Simulation summary

* IrPd (P-3m1), at the lattice parameters of NiPd: DFT (PBE) computed band gap 0.0 eV
* ordered Ta$_{0.75}$Nb$_{0.25}$C (Cmmm), +3% biaxial strain parallel to (001): PW91 computed band gap 0.0 eV
* ZrPt$_{3}$Se$_{8}$ (P2/m), ε$_{biax}$ = +1.6% in the (001) plane, all other strains zero: DFT (r2SCAN) computed band gap 0.0 eV
* BiGaN2 (P3m1), on the lattice of InGaN2: rSCAN computed band gap 0.0 eV